First-principles data

## NaC (sodium carbide) in No. 142, (1 1 0) facet, 9.5 Å thin film
AM05 results
CBM depth below vacuum: 1.2 eV

## AlAuLaMg(1 1 0) slab in No. 216, 10.2 Å thin film
PBE results
E_surf: 0.8 J/m²

## wurtzite CdSe in P63mc, (10-10) surface, 11.2 Å film
PBE results
calculated minimum direct energy gap: 1.174 eV
experimental value: bulk CdSe (P63mc): band gap 1.7 eV (bulk)

## CHfN2Ti2(1 1 0) slab in No. 139, 8.8 Å thin film
PBE results
electronic DOS in a window of about ±0.2 eV centered on the Fermi energy: 0.298 states/eV per atom

## In2AlP2Sb in Imm2, (010) surface, 4.3 Å film
PBE results
calculated minimum direct energy gap: 0.865 eV

## GeO4Sn(0 1 0) slab in No. 65, 9.8 Å thin film
PBEsol results
CBM depth below vacuum: 6.3 eV

## AlInO3 in No. 12
PBE results
remark: doubtful
hole effective mass (harmonic mean over directions): 0.838 mₑ

## Al3InO6 in No. 146
LDA results
density: 5.234 g/cm^3
average distance from each atom to its closest neighbor: 1.885 angstrom
a-axis lattice constant: 4.927 angstrom
unit cell dimension c: 13.21 angstrom
mean nearest-neighbour (NN) distance of aluminum for a coordination number of 6: 1.920 angstrom

## CdSnO3 (cadmium metastannate) in No. 12, (1 0 0) facet, 5.8 Å thin film
PBE results
valence band maximum below the vacuum level: 7.0 eV

## NbSi4Ti(0 1 0) slab in No. 38, 3.5 Å thin film
PBEsol results
average distance from each atom to its closest neighbor: 2.466 angstrom
film thickness (nucleus to nucleus): 3.166 angstrom
min. internuclear distance: 2.370 angstrom

## AlBAs2 in R3m, (11-20) surface, 7.4 Å film
PBE results
CBM depth below vacuum: 4.4 eV

## monoclinic zirconia(0 0 1) slab in No. 14, 10.4 Å thin film
r2SCAN results
valence band maximum below the vacuum level: 7.3 eV